Calculated properties

Within DFT (PBEsol), Ga migration by the interstitial mechanism in zinc-blende ZnS (F-43m) (path: the lowest for long-range travel, charge +3) (remark: a rival form or path lies close; not checked against measurements) is found to have an activation volume for migration (positive when the barrier increases with pressure) of 2.7 Å³, a strain derivative of the migration barrier for biaxial strain in the (001) plane (tensile positive), minimum over orientations of -63 meV/%, a dE_m/dε for in-plane biaxial strain, (001) plane (ε > 0 in tension, max. over orientations) of 21 meV/%, a smallest signed change in migration barrier per unit tensile strain over all orientations, uniaxial stress along [110] of -32 meV/% and a largest (most positive) strain coefficient of the migration energy among orientations, under uniaxial tension along [110] of 27 meV/%.

Within DFT (PBEsol), diffusion of the Ti_Ta-V_Ta complex in bcc elemental tantalum (path: the lowest for long-range travel) (remark: a rival form or path lies close; this method missed its lab check) is found to have an activation volume for migration (positive when the barrier increases with pressure) of -0.2 Å³, a strain derivative of the migration barrier for biaxial strain in the (110) plane (tensile positive), minimum over orientations of -44 meV/%, a dE_m/dε for in-plane biaxial strain, (110) plane (ε > 0 in tension, max. over orientations) of 49 meV/%, a smallest signed change in migration barrier per unit tensile strain over all orientations, uniaxial stress along [100] of 0 meV/% and a largest (most positive) strain coefficient of the migration energy among orientations, under uniaxial tension along [100] of 1 meV/%.